Simulation summary

[DFT (r2SCAN)] ZnNa2GeTe4 (I-4): calculated smallest direct gap = 1.660 eV
[DFT (PBEsol)] BiTlMgCl6 (P312), -1.2% biaxial strain parallel to (11-20): calculated smallest direct gap = 3.459 eV